Calculated properties

crystal & case & method & remark & ¹¹⁵In NQCC (C_Q) [MHz] \\
\hline
amorphous InGaZnO$_4$ cooled from the melt at 3 K/ps & In atom (bonded to 5 O; 3.90 Å from the defect) at an O vacancy holding two H (charge 0; as two H on metals; the missing O was bonded to 1 In, 1 Ga and 2 Zn; nearest metals Ga at 1.9 Å, Zn at 2.2 Å, In at 2.4 Å, Zn at 2.5 Å and Ga at 3.5 Å) & HSE06 on r2SCAN geometries & such values missed their lab check, which had only other elements; a learned potential made the glass & -235 \\